* BaAgTeCl [P4/nmm]: r2SCAN+rVV10 shifted to the HSE06 gap computed E_onset − E_g 0.61 eV, E_onset (direct absorption, α = 10/μm) 3.16 eV, optical absorption coefficient for vertical transitions at a wavelength of 589 nm 0.00 per μm, η_max of an ideal 0.5 μm thick solar cell (direct transitions only) 8.0 %
* La2FePdO6 [C2/m]: r2SCAN+U shifted to the HSE06 gap computed E_onset − E_g 0.39 eV, E_onset (direct absorption, α = 10/μm) 3.11 eV, optical absorption coefficient for vertical transitions at a wavelength of 589 nm 5.6 per μm, η_max of an ideal 0.5 μm thick solar cell (direct transitions only) 18.5 %
* Co3OF5 [Pmn21]: r2SCAN+U shifted to the HSE06 gap computed E_onset − E_g 0.01 eV, E_onset (direct absorption, α = 10/μm) 2.94 eV, optical absorption coefficient for vertical transitions at a wavelength of 589 nm 0.00 per μm, η_max of an ideal 0.5 μm thick solar cell (direct transitions only) 8.9 %
* Rb2Gd2Te3S [P3m1]: r2SCAN+rVV10 shifted to the HSE06 gap computed E_onset − E_g 0.55 eV, E_onset (direct absorption, α = 10/μm) 2.67 eV, optical absorption coefficient for vertical transitions at a wavelength of 589 nm 0.38 per μm, η_max of an ideal 0.5 μm thick solar cell (direct transitions only) 15.4 %
* HgTi2I6 [C2/m]: r2SCAN+U+rVV10 shifted to the HSE06 gap computed E_onset − E_g 0.46 eV, E_onset (direct absorption, α = 10/μm) 2.60 eV, optical absorption coefficient for vertical transitions at a wavelength of 589 nm 8.7 per μm, η_max of an ideal 0.5 μm thick solar cell (direct transitions only) 19.8 %
* K2LiPdF6 [I4/mmm]: r2SCAN shifted to the HSE06 gap computed E_onset − E_g 0.61 eV, E_onset (direct absorption, α = 10/μm) 3.45 eV, optical absorption coefficient for vertical transitions at a wavelength of 589 nm 0.00 per μm, η_max of an ideal 0.5 μm thick solar cell (direct transitions only) 1.6 %
* C13H9AuCl3N [P-1]: r2SCAN+rVV10 shifted to the HSE06 gap computed E_onset − E_g 0.80 eV, E_onset (direct absorption, α = 10/μm) 2.94 eV, optical absorption coefficient for vertical transitions at a wavelength of 589 nm 0.00 per μm, η_max of an ideal 0.5 μm thick solar cell (direct transitions only) 8.4 %
* PaVO4F [C2/m]: r2SCAN shifted to the HSE06 gap computed E_onset − E_g 0.06 eV, E_onset (direct absorption, α = 10/μm) 2.59 eV, optical absorption coefficient for vertical transitions at a wavelength of 589 nm 0.00 per μm, η_max of an ideal 0.5 μm thick solar cell (direct transitions only) 11.4 %
* Cd2TeO5 [C2/c]: r2SCAN shifted to the HSE06 gap computed E_onset − E_g 0.96 eV, E_onset (direct absorption, α = 10/μm) 3.93 eV, optical absorption coefficient for vertical transitions at a wavelength of 589 nm 0.00 per μm, η_max of an ideal 0.5 μm thick solar cell (direct transitions only) 3.1 %
* SnI2 [P63mc]: r2SCAN+rVV10 shifted to the HSE06 gap computed E_onset − E_g 0.32 eV, E_onset (direct absorption, α = 10/μm) 3.08 eV, optical absorption coefficient for vertical transitions at a wavelength of 589 nm 0.00 per μm, η_max of an ideal 0.5 μm thick solar cell (direct transitions only) 10.5 %
* double perovskite LiSm2IrO6: r2SCAN shifted to the HSE06 gap (remark: 4f levels left out) computed E_onset − E_g 0.08 eV, E_onset (direct absorption, α = 10/μm) 1.66 eV, optical absorption coefficient for vertical transitions at a wavelength of 589 nm 17 per μm, η_max of an ideal 0.5 μm thick solar cell (direct transitions only) 27.1 %
* Li2PbNpS4 [P2/m]: r2SCAN shifted to the HSE06 gap computed E_onset − E_g 0.34 eV, E_onset (direct absorption, α = 10/μm) 3.10 eV, optical absorption coefficient for vertical transitions at a wavelength of 589 nm 2.7 per μm, η_max of an ideal 0.5 μm thick solar cell (direct transitions only) 20.5 %
* Bi2Cu2HfO4S2 [I4/mmm]: r2SCAN shifted to the HSE06 gap computed E_onset − E_g 0.41 eV, E_onset (direct absorption, α = 10/μm) 2.62 eV, optical absorption coefficient for vertical transitions at a wavelength of 589 nm 2.0 per μm, η_max of an ideal 0.5 μm thick solar cell (direct transitions only) 18.1 %
* CsRbTcI6 [P312]: r2SCAN+rVV10 shifted to the HSE06 gap computed E_onset − E_g 0.04 eV, E_onset (direct absorption, α = 10/μm) 2.28 eV, optical absorption coefficient for vertical transitions at a wavelength of 589 nm 0.00 per μm, η_max of an ideal 0.5 μm thick solar cell (direct transitions only) 17.9 %
* Ag3V4S8 [Cm]: r2SCAN shifted to the HSE06 gap computed E_onset − E_g 0.06 eV, E_onset (direct absorption, α = 10/μm) 1.54 eV, optical absorption coefficient for vertical transitions at a wavelength of 589 nm 28 per μm, η_max of an ideal 0.5 μm thick solar cell (direct transitions only) 31.5 %
* RbPuSnS3 [P21/m]: r2SCAN+rVV10 shifted to the HSE06 gap computed E_onset − E_g 0.10 eV, E_onset (direct absorption, α = 10/μm) 2.83 eV, optical absorption coefficient for vertical transitions at a wavelength of 589 nm 3.3 per μm, η_max of an ideal 0.5 μm thick solar cell (direct transitions only) 25.3 %
* Li3Sc2PuSe6 [C2/m]: r2SCAN shifted to the HSE06 gap computed E_onset − E_g 0.28 eV, E_onset (direct absorption, α = 10/μm) 3.01 eV, optical absorption coefficient for vertical transitions at a wavelength of 589 nm 0.00 per μm, η_max of an ideal 0.5 μm thick solar cell (direct transitions only) 14.2 %
* Ag3Cu2PuO6 [C2/m]: r2SCAN shifted to the HSE06 gap computed E_onset − E_g 0.02 eV, E_onset (direct absorption, α = 10/μm) 2.89 eV, optical absorption coefficient for vertical transitions at a wavelength of 589 nm 0.00 per μm, η_max of an ideal 0.5 μm thick solar cell (direct transitions only) 15.7 %
* Cd2OS [Cm]: r2SCAN shifted to the HSE06 gap computed E_onset − E_g 0.07 eV, E_onset (direct absorption, α = 10/μm) 2.59 eV, optical absorption coefficient for vertical transitions at a wavelength of 589 nm 7.7 per μm, η_max of an ideal 0.5 μm thick solar cell (direct transitions only) 30.5 %
* Sc2Se3 [P21/m]: r2SCAN+rVV10 shifted to the HSE06 gap computed E_onset − E_g 0.36 eV, E_onset (direct absorption, α = 10/μm) 2.54 eV, optical absorption coefficient for vertical transitions at a wavelength of 589 nm 0.95 per μm, η_max of an ideal 0.5 μm thick solar cell (direct transitions only) 17.8 %
* Ra2CeTaO6 [C2/m]: r2SCAN+U shifted to the HSE06 gap computed E_onset − E_g 2.04 eV, E_onset (direct absorption, α = 10/μm) 6.38 eV, optical absorption coefficient for vertical transitions at a wavelength of 589 nm 0.00 per μm, η_max of an ideal 0.5 μm thick solar cell (direct transitions only) 2.5 %
* Ba4NiSbO8 [Cmmm]: r2SCAN+U shifted to the HSE06 gap computed E_onset − E_g 0.12 eV, E_onset (direct absorption, α = 10/μm) 2.32 eV, optical absorption coefficient for vertical transitions at a wavelength of 589 nm 0.16 per μm, η_max of an ideal 0.5 μm thick solar cell (direct transitions only) 18.4 %
* Tl3IBr2 [P-3m1]: r2SCAN+rVV10 shifted to the HSE06 gap computed E_onset − E_g 0.06 eV, E_onset (direct absorption, α = 10/μm) 3.58 eV, optical absorption coefficient for vertical transitions at a wavelength of 589 nm 0.00 per μm, η_max of an ideal 0.5 μm thick solar cell (direct transitions only) 8.4 %
* InGaSe3 [P21/m]: r2SCAN+rVV10 shifted to the HSE06 gap computed E_onset − E_g 0.42 eV, E_onset (direct absorption, α = 10/μm) 2.73 eV, optical absorption coefficient for vertical transitions at a wavelength of 589 nm 0.48 per μm, η_max of an ideal 0.5 μm thick solar cell (direct transitions only) 15.3 %
* CsNaPdAs2 [Cmcm]: r2SCAN+rVV10 shifted to the HSE06 gap computed E_onset − E_g 0.10 eV, E_onset (direct absorption, α = 10/μm) 1.58 eV, optical absorption coefficient for vertical transitions at a wavelength of 589 nm 41 per μm, η_max of an ideal 0.5 μm thick solar cell (direct transitions only) 30.0 %
* Ba2ScWO6 [C2/m]: r2SCAN+U shifted to the HSE06 gap computed E_onset − E_g 0.24 eV, E_onset (direct absorption, α = 10/μm) 3.35 eV, optical absorption coefficient for vertical transitions at a wavelength of 589 nm 4.1 per μm, η_max of an ideal 0.5 μm thick solar cell (direct transitions only) 20.3 %
* TlNiSO4 [P21/m]: r2SCAN+U shifted to the HSE06 gap computed E_onset − E_g 0.06 eV, E_onset (direct absorption, α = 10/μm) 2.27 eV, optical absorption coefficient for vertical transitions at a wavelength of 589 nm 0.00 per μm, η_max of an ideal 0.5 μm thick solar cell (direct transitions only) 17.6 %
* Cs2EuF6 [P-3m1]: r2SCAN shifted to the HSE06 gap computed E_onset − E_g 0.45 eV, E_onset (direct absorption, α = 10/μm) 2.65 eV, optical absorption coefficient for vertical transitions at a wavelength of 589 nm 0.38 per μm, η_max of an ideal 0.5 μm thick solar cell (direct transitions only) 13.4 %
* TlLaTeS [R-3m]: r2SCAN shifted to the HSE06 gap with spin–orbit coupling computed E_onset − E_g 0.20 eV, E_onset (direct absorption, α = 10/μm) 2.33 eV, optical absorption coefficient for vertical transitions at a wavelength of 589 nm 3.1 per μm, η_max of an ideal 0.5 μm thick solar cell (direct transitions only) 22.7 %
* Na2BiAtO6 [P21/c]: r2SCAN shifted to the HSE06 gap with spin–orbit coupling computed E_onset − E_g 0.76 eV, E_onset (direct absorption, α = 10/μm) 1.78 eV, optical absorption coefficient for vertical transitions at a wavelength of 589 nm 44 per μm, η_max of an ideal 0.5 μm thick solar cell (direct transitions only) 12.2 %
* Na3Ba2SrBiSb2 [Amm2]: r2SCAN+rVV10 shifted to the HSE06 gap computed E_onset − E_g 0.20 eV, E_onset (direct absorption, α = 10/μm) 2.02 eV, optical absorption coefficient for vertical transitions at a wavelength of 589 nm 12 per μm, η_max of an ideal 0.5 μm thick solar cell (direct transitions only) 27.7 %
* SrHgF6 [R-3m]: r2SCAN shifted to the HSE06 gap computed E_onset − E_g 0.05 eV, E_onset (direct absorption, α = 10/μm) 2.36 eV, optical absorption coefficient for vertical transitions at a wavelength of 589 nm 0.00 per μm, η_max of an ideal 0.5 μm thick solar cell (direct transitions only) 15.0 %